{"compound": "Cr3O", "space_group": "P-31c", "system": "+2.4% uniaxial strain along [0001]", "method": "DFT (PBEsol)", "remark": "doubtful", "uniaxial tensile stress (negative in compression) [GPa]": 3.359}
{"compound": "Cs2SnGeI6", "space_group": "P4/m", "system": "-2% uniaxial strain along [001]", "method": "DFT (PBE)", "uniaxial tensile stress (negative in compression) [GPa]": -0.669}
{"compound": "Mg3Cd5", "space_group": "P3m1", "system": "-3% uniaxial strain along [1-100]", "method": "DFT (PBEsol)", "uniaxial tensile stress (negative in compression) [GPa]": -1.183}
{"compound": "SrC2-II", "space_group": "C2/c", "system": "-2% uniaxial strain along [001]", "method": "optB88-vdW", "uniaxial tensile stress (negative in compression) [GPa]": -0.505}
{"compound": "BaSrHfTiO6", "space_group": "Cm", "system": "+2% uniaxial strain along [001]", "method": "DFT (PBE)", "uniaxial tensile stress (negative in compression) [GPa]": 4.720}
{"compound": "Pb3CdSeTe3", "space_group": "Pmmm", "system": "-3.6% uniaxial strain along [010]", "method": "DFT (LDA)", "uniaxial tensile stress (negative in compression) [GPa]": -5.543}
{"compound": "Zn5Ga", "space_group": "P-6m2", "system": "-1.5% uniaxial strain along [1-100]", "method": "DFT (PBEsol)", "uniaxial tensile stress (negative in compression) [GPa]": -0.526}
{"compound": "LaYAl2O6", "space_group": "R32", "system": "+1.2% uniaxial strain along [11-20]", "method": "PET-MAD-S 1.6+D3(BJ) (machine-learned potential)", "uniaxial tensile stress (negative in compression) [GPa]": 4.079}